DFT results

P3121 GeO2(10-11) on P3221 SiO2(10-11), fit 2 was studied in r2SCAN+rVV10, where its minimum atom–atom distance between film and substrate equals 1.60 Å.
the Ga0.6875Al0.3125As/ZnSe0.6875S0.3125 heterojunction grown on GaAs(110) was studied in HSE06 + SOC (remark: this method failed a lab check: barrier for electrons), where its CBM of ZnSe0.6875S0.3125 relative to Ga0.6875Al0.3125As equals -0.279 eV.
P63/mmc NbSe2(0001) on R3m NiS(11-20) was studied in r2SCAN+rVV10, where its minimum atom–atom distance between film and substrate equals 2.45 Å.
DyNiGe2 (No. 71) was studied in r2SCAN meta-GGA, where its D_calc equals 8.76 g cm⁻³, its ΔE vs. competing phases equals 9 meV per atom and its total DOS at the Fermi energy equals 0.36 per eV per atom.